DFT results

Compound & Space group & System & Theory & Result \\
\hline
orthorhombic copper(II) selenide & - & - & r2SCAN meta-GGA & near-Fermi-level density of states (DOS, window half-width ≈ 0.4 eV) 0.405 states/eV per atom \\
nickel orthosilicate & Fd$\bar{3}$m & Cr$_{\mathrm{Si}}$, 1 in every 4 substituted & r2SCAN meta-GGA & lattice constant a 8.090 Å; average bond length at the dopant site (4 nearest neighbors) 1.801 Å; lattice volume change on a per-atom basis 1.818 % \\
Mg$_2$AlGa$_3$O$_8$ & Cm & - & EV93 & conduction-band effective mass 0.31 m0 \\
La$_2$AsSb(11$\bar{2}$0) surface & P6$_3$/mmc & thickness t = 11.0 Å & r2SCAN meta-GGA & E$_{vac}$ − E$_{VBM}$ 3.50 eV \\
CuAgP$_2$Se$_2$ & Pmc2$_1$ & - & HSEsol & calculated band gap 0.00 eV \\
CaIrSn$_3$(100) surface & I4mm & thickness t = 7.1 Å & HSE06 hybrid DFT & calculated band gap 0.00 eV \\
CsSr$_2$Nb$_3$O$_{10}$ & P4/mmm & neutral Vac$_{\mathrm{Sr}}$, 32-atom simulation cell & r2SCAN meta-GGA & average displacement of first-nearest-neighbor atoms away from the defect site 0.069 Å; largest displacement of a host atom 0.139 Å \\
PdNi$_5$PtGe$_4$ & P3m1 & neutral Pt$_{\mathrm{Ge}}$ (7-fold site), 33-atom simulation cell & BEEF-vdW & near-Fermi-level density of states (DOS, window half-width ≈ 0.4 eV) 0.611 states/eV per atom \\
Sc$_4$InAl & P$\bar{6}$m2 & - & GGA-PBEsol & C$_{33}$ 140.8 GPa; C$_{44}$ 47.13 GPa; isotropic Poisson ratio (VRH) 0.246; longitudinal sound velocity v$_l$ (polycrystalline) 5.682 km s⁻¹; shear sound speed (polycrystalline) 3.296 km s⁻¹; Debye temperature from elastic wave velocities 391.6 K \\
BiRhBr$_6$ & C2 & freestanding sheet, number of layers: 2 & HSE06+D3 & calculated direct band gap 2.731 eV \\
MoCS & Cmc2$_1$ & P$_{\mathrm{S}}$, 1 in every 12 substituted & GGA-PBEsol & substitution energy E$_{sub}$ -0.39 eV \\
β-cristobalite silica & I$\bar{4}$2d & Ir$_{\mathrm{Si}}$, dopant: Ir, 25% & rMGGAC & total spin moment m$_s$ of the cell 1 Bohr magnetons; maximum local spin moment 0.685 Bohr magnetons \\
Sr$_3$SeTe$_2$(001) surface & Immm & thickness t = 13.8 Å & r2SCAN meta-GGA & surface formation energy 0.61 J/m^2 \\
iridium(III) sulfide & Pbcn & - & DFT-LDA & calculated band gap 0.80 eV \\
Heusler TaNi$_2$Ga(110) surface & - & thickness t = 8.4 Å & r2SCAN+rVV10 & surface formation energy 2.39 J/m^2 \\
Fe$_6$SiSn$_2$ & P$\bar{6}$2m & - & TASK & net spin moment 1.59 Bohr magnetons per atom \\